{"formula": "Li₂Al₂SeTe₃", "sg": "C2", "xc": "DFT-r2SCAN", "electron effective mass m* [mₑ]": 0.37}